Calculated properties

Compound  System  Theory  Remark  Segregation energy from the film's middle (negative if favorable) [eV per Sr]
a free-standing (001) film of 6 cation layers cut from polar orthorhombic (Pca21) ZrO2  polar axis c, 1×2 cell, with 2 × (OH⁻ added on the positive face and H⁺ added on the negative face), doped with 1 Sr for Zr and 1 O vacancy per 53 Å² cell, dopants in the outermost cation layer at the polarization's positive face  r²SCAN on r²SCAN+rVV10 geometries  the same calculation in r2SCAN+rVV10 missed its lab check  -1.284